DFT results

Within rev-vdW-DF2, Sb at the Se position (SbSe) (site 1 of 4) in ordered PtSe1.6Te0.4 (space group No. 2) (1 in 16) is found to have an average DOS within approximately ±0.4 eV of the Fermi level of 0.274 states/eV per atom.

A neutral native Cd interstitial (Cd_i) in CdMg2S6Zn3 (space group No. 8) (24-atom cell, from the pure elements) was studied in PBEsol+D3 (remark: doubtful: it includes the strain energy of another functional's geometry), where its E_f equals 2.6 eV.

Within r2SCAN meta-GGA, the (001) surface plane of CdF6Hf (space group No. 225) (8.4 Å film) is found to have a VBM depth below vacuum of 10.3 eV.

Within HSE06 hybrid DFT, the (001) surface plane of CoHf2Ni6 (space group No. 12) (17.8 Å film) is found to have a net magnetization of 0.4 μ_B/atom.

Within r2SCAN meta-GGA, neutral antisite Ti on the Ir sublattice (TiIr) in IrO4Ti (space group No. 31) (48-atom cell, from the pure elements) (remark: doubtful) is found to have an E_f of -7.1 eV.

Within SOGGA, NbTa2NiAl8 (space group Fmmm) is found to have a calculated bandgap of 0.0 eV.

Within r2SCAN meta-GGA, the (100) surface of RhCo5Ni2 (space group Pmmn) (8.1 Å film) is found to have a vacuum work function of 4.9 eV.

A thin film exposing the (001) face of BiLaO4 (about 10 Å thick (on the ordered crystal's own axes)) was studied in vdW-DF-cx, where its calculated bandgap equals 0.6 eV.

Within DFT (PBEsol), a neutral missing Si atom (VSi) (site 1 of 4) in ordered Sn0.0625Si0.4375Ge0.5 (space group No. 111) (32-atom cell, from the pure elements) is found to have an E_f of 2.2 eV.

AgGeSc (space group No. 187) was studied in HSE06 hybrid DFT, where its average DOS within approximately ±0.2 eV of the Fermi level equals 0.154 states/eV per atom.

A neutral N-on-C antisite (3-fold site) in K3CuC4N4 (space group R3c) (24-atom cell, from the pure elements) was studied in r2SCAN meta-GGA, where its E_f equals 1.2 eV.

The (010) surface of Ca2NiCuSn4 (space group Amm2) (4.4 Å film) was studied in DFT (PBEsol), where its average DOS within approximately ±0.2 eV of the Fermi level equals 0.581 states/eV per atom.

MgSe4TeZn4 (space group No. 8) was studied in r2SCAN meta-GGA, where its conduction-band effective mass equals 0.14 mₑ.

Within DFT (PBEsol), the (101) surface plane of CsCuF3 (space group No. 127) (10.0 Å film) (remark: doubtful) is found to have an E_surf of 0.3 J/m2.

Mg2NiO6Pd (space group No. 146) was studied in r2SCAN meta-GGA, where its θD^el equals 644.1 K.

The (100) surface plane of Cs2Te3 (space group No. 71) (6.6 Å film) was studied in DFT (PBEsol), where its vacuum work function equals 3.8 eV.

Within HSE06 hybrid DFT, the (110) surface plane of KNaRbSb (space group No. 216) (5.8 Å film) is found to have a VBM depth below vacuum of 2.1 eV.

Within HSE12, a neutral interstitial O atom (O_i) in Cu2In (space group No. 63) (36-atom cell) is found to have an average DOS within approximately ±0.4 eV of the Fermi level of 0.209 states/eV per atom.

Within PET-OMat-S (machine-learned potential), Ge2MoSi2V (space group No. 39) is found to have a bulk elastic modulus of 162 GPa.

In6LaY2 (space group No. 191) was studied in PET-OMAD-S (machine-learned potential), where its volume equals 25 A^3/atom.

Within HSE06 hybrid DFT, CdO7Zn6 (space group No. 5) is found to have a formation energy from the elements of -1.4 eV atom⁻¹.

Within mBEEF, Al3Bi4GaO12 (space group No. 3) (remark: doubtful: it includes the strain energy of another functional's geometry) is found to have an energy of mixing ΔE_mix (reference states: BiGaO3 and BiAlO3, both in space group Pcca) of 1.450 meV atom⁻¹.

BiCaClO2 (space group No. 11) was studied in r2SCAN meta-GGA, where its formation energy from the elements equals -2.2 eV atom⁻¹.

Neutral antisite Se on the Pt sublattice (SePt) (site 2 of 2) in Pt3Se8Ti (space group No. 164) (36-atom cell, from the pure elements) was studied in r²SCAN+SOC (remark: doubtful: it includes the strain energy of another functional's geometry), where its E_f equals 2.1 eV.

A neutral Sn vacancy in YRh3Sn2 (space group P6mm) (36-atom cell) was studied in DFT (PBEsol), where its average DOS within approximately ±0.4 eV of the Fermi level equals 0.464 states/eV per atom.

Nb at the vanadium position (Nb_V) in zircon-type scandium orthovanadate (1 in 6) was studied in optB88-vdW (remark: doubtful: it includes the strain energy of another functional's geometry), where its ΔE_sub equals 0.0 eV.

Zn at the Ga position (ZnGa) (next to 1 In, 2 S and 1 Se) in a sheet of Ga3In3SSe5 (1 in 9) was studied in HSE06 hybrid DFT (remark: doubtful: it includes the strain energy of another functional's geometry), where its ΔE_sub equals 0.8 eV.

The (11-20) surface of Cu6InSn (space group P-6m2) (13.6 Å film) was studied in DFT (PBEsol), where its average DOS within approximately ±0.2 eV of the Fermi level equals 0.346 states/eV per atom.

The (001) surface plane of INaO4 (space group No. 15) (5.9 Å film) was studied in revTPSS (remark: doubtful: it includes the strain energy of another functional's geometry), where its E_surf equals 0.1 J/m2.

Within r2SCAN meta-GGA, a neutral missing Zr atom (VZr) (site 1 of 3) in C4NZr5 (space group No. 12) (30-atom cell) is found to have an average DOS within approximately ±0.4 eV of the Fermi level of 0.307 states/eV per atom.

AgCu4 (space group No. 129) was studied in WC, where its average DOS within approximately ±0.2 eV of the Fermi level equals 0.303 states/eV per atom.

Within DFT (PBEsol), Fe2NiPt2Si2 (space group No. 8) (remark: doubtful: the cell and its end members may not have kept one structure) is found to have an energy of mixing ΔE_mix (reference states: Pt2Ni3Si2 and Pt2Fe3Si2, both in space group C2/m) of 22.60 meV atom⁻¹.